crystal, system, theory, remark, result
amorphous SiO2 with 2.1 OSiMe3 and 2.1 OH per nm², "etch step (*O)3Si(OH) + HF(g) + H2O(g) → (*O)2SiF(OH) + *OH + H2O(g) (HF breaking the Si-O back bond, with H2O as the proton's relay), at the Si that starts bonded to O at 1.60, O at 1.61, O at 1.62 and O at 1.65 Å, whose 1.61 Å bond breaks, 1.45 nm² cell", transition-state theory on RPBE//r2SCAN+rVV10, r2SCAN+rVV10 missed its lab check on barriers; a higher saddle may lie on the way; a lower path may exist; one patch of a glass that a learned potential made; one site of one small amorphous model; the products lie above the transition state, log base 10 of the per-second reaction rate constant of the adsorbed species at 25 °C -18.8; log base 10 of the per-second reaction rate constant of the adsorbed species at 250 °C -5.0; log base 10 of the per-second reaction rate constant of the adsorbed species at 600 °C 2.4
β-Si₃N₄(0001) with NH₂ and NH coverages of 6.0 and 6.0 nm⁻², "etch step (*N)2(*NH)HfF + HF(g) + H2O(g) → (*N)2HfF2···*NH2 + H2O(g) (HF adding across the Hf-N back bond (to *NH), with H2O as the proton's relay; Hf in place of the reacting Si atom; the site also has a dative bond to *NH), 1.50 nm² cell", transition-state theory on r2SCAN+rVV10, this method missed its lab check on barriers, log base 10 of the per-second reaction rate constant of the adsorbed species at 25 °C 2.6; log base 10 of the per-second reaction rate constant of the adsorbed species at 250 °C 7.2; log base 10 of the per-second reaction rate constant of the adsorbed species at 600 °C 9.6
Si(100)-(2×1):H (one H per dimer atom), "reaction Si-H* + InCl3 → Si-InCl2* + HCl (ligand exchange on a hydrogen-ended surface), 1.18 nm² cell", transition-state theory on HSE06-D3(BJ)//r2SCAN+rVV10, not checked against measurements; a higher saddle may lie on the way; other bonds change too, "base-10 log of the elementary-step rate constant, in s⁻¹, from the adsorbed initial state at 300 °C 4.1; base-10 log of the elementary-step rate constant, in s⁻¹, from the adsorbed initial state at 400 °C 5.4"
"Ge(100)-(2×1), with one OH and one H on each dimer, and every OH on the same side of the row", "etch step (*Ge)2(*GeH)Ge(OH) + HF(g) + HF(g) → (*Ge)2(*GeH)GeF + HF(g) + H2O(g) (HF replacing OH, with a second HF as the proton's relay), at the Ge that starts bonded to O at 1.80, Ge at 2.44, Ge at 2.45 and Ge at 2.52 Å, whose 1.80 Å bond breaks, 1.28 nm² cell", transition-state theory on r2SCAN+rVV10, this method missed its lab check on barriers; the products lie above the transition state, log base 10 of the per-second reaction rate constant of the adsorbed species at 25 °C 1.9; log base 10 of the per-second reaction rate constant of the adsorbed species at 250 °C 6.8; log base 10 of the per-second reaction rate constant of the adsorbed species at 600 °C 9.4